First-principles data

When a Ta atom (in C8H20N2OTa; bonded to 2 N and O, and to O of the surface) of the adsorbed product of the step O-Ta(NtBu)(NEt2)2* + H2O → O-Ta(NtBu)(NEt2)(OH)* + HNEt2 (earlier: Ta(NtBu)(NEt2)3 binds at O-H and loses NEt2 as HNEt2) on amorphous Ta2O5 with 4.7 OH per nm² (coverage 0.79 per nm²) is calculated with r²SCAN ΔSCF on r²SCAN+rVV10 geometries (remark: its lab check passed, but had no case like this; one small patch, and a learned potential made the glass; the surface is metastable, as it has a lower form; its calibration, in a metal, may not carry over; the product may have lower forms; less sure for a transition metal in a compound), the core-level Ta 4f7/2 binding energy (from the vacuum level of the adsorbate-free surface, calibrated to one measured line) is 29.55 eV.
When a surface Ta atom (bonded to 10 Ta, and to O of the adsorbate; 0.1 Å above the adsorbate-free surface's top heavy atom; Ta-Ta 2.85 to 3.39 Å, Ta-adsorbate O 2.09 Å) beside intact adsorbed hexafluoroacetylacetone (enol) on bare Ta(110) (coverage 0.81 per nm²) is calculated with r²SCAN ΔSCF on r²SCAN+rVV10 geometries (remark: its lab check passed, but had no case like this), the core-level Ta 4f7/2 binding energy (from the Fermi level, calibrated to one measured line) is 22.51 eV, the core-level Ta 4f7/2 binding-energy shift (relative to the substrate's own line) is 0.95 eV, the initial-state part of the Ta 4f7/2 shift (relative to the substrate's own line) is 1.02 eV and the final-state (screening) part of the Ta 4f7/2 shift (relative to the substrate's own line) is -0.07 eV.
When a surface Ta atom (bonded to H and 3 N, and to C and Si of the adsorbate; 0.1 Å above the adsorbate-free surface's top heavy atom) beside reacted SiMe3(NMe2) (split into C4H12NSi (on Ta), CH2 (on Ta) and H (on Ta)) on bare θ-TaN(0001), ending in Ta (coverage 1.12 per nm²) is calculated with RPBE ΔSCF on r²SCAN+rVV10 geometries (remark: its lab check passed, but had no case like this; the surface is metastable, as it has a lower form; its calibration, in a metal, may not carry over; other products may be lower), the core-level Ta 4f7/2 binding energy (from the Fermi level, calibrated to one measured line) is 22.64 eV.